Formula & System & Method & Remark & Result \\
\hline
α-cristobalite SiO$_{2}$(101) with 4.9 Q³ silanols/nm² & C atom (in a molecule with no bond to the surface; bonded to 3 H and N; one of 3 alike) of intact adsorbed AlH3(NMe3), coverage 0.61 per nm² & r2SCAN ΔSCF on r2SCAN+rVV10 geometries & not checked against measurements & core-level C 1s binding-energy shift (relative to C bonded to 3 H and N in gaseous AlH3(NMe3)) -0.03 eV; initial-state part of the C 1s shift (relative to C bonded to 3 H and N in gaseous AlH3(NMe3)) 0.58 eV; final-state (screening) part of the C 1s shift (relative to C bonded to 3 H and N in gaseous AlH3(NMe3)) -0.61 eV \\
clean monoclinic HfO$_{2}$(001) surface & C atom (in CH3; bonded to 3 H, and to 2 Hf of the surface) of reacted AlMe2(OiPr) (split into C4H10AlO (on Hf and O) and CH3 (on Hf)), coverage 0.95 per nm² & r2SCAN ΔSCF on r2SCAN+rVV10 geometries & not checked against measurements; the surface is metastable, as it has a lower form; other products may be lower & C 1s core-level shift (CLS) referenced to C coordinated by 3 H and Al in the free Al(CH3)2(OiPr) molecule -0.87 eV; initial-state part of the C 1s shift (relative to C bonded to 3 H and Al in gaseous AlMe2(OiPr)) 0.80 eV; C 1s CLS, final-state part, vs. C bonded to 3 H and Al in AlMe2(OiPr)(g) -1.67 eV \\